Within OFR2, ZrPt₅Cu₂ in #139 is found to have a DOS within ~0.2 eV of E_F of 0.480 states/eV per atom.

CoPt7 in Fm-3m (+2% biaxial strain in the (001) plane, other dimensions held) was studied in PBEsol (remark: doubtful), where its DOS within ~0.2 eV of E_F equals 1.533 states/eV per atom.